- monolayer H-WTe2 on a polar α-In2Se3-type Ga2S3 monolayer, 1×1 on 1×1 cells, the polar layer strained to fit, the polar layer's dipole towards H-WTe2, which lies on its fourfold side: rev-vdW-DF2 (remark: not checked against measurements) electrostatic potential jump across the slab, top minus bottom vacuum 1.475 V
- 2D heterojunction of monolayer GaS and polar α-In2Se3-structured monolayer Ga2Te3, √3×√3 polar layer rotated 30° and strained to the 2×2 GaS lattice, with its polarization and tetrahedrally coordinated side toward the overlayer: HSE06-D3(BJ) on r2SCAN+rVV10 geometries (remark: not checked against measurements) electrostatic potential jump across the slab, top minus bottom vacuum 0.899 V
- 2D heterojunction of monolayer SnS2 and polar α-In2Se3-structured monolayer Al2Se3, 1×1 stacked on 1×1, lattice mismatch accommodated by straining the polar layer, polarized away from SnS2 with its sixfold-coordinated side in contact: rev-vdW-DF2 (remark: not checked against measurements) electrostatic potential jump across the slab, top minus bottom vacuum -1.906 V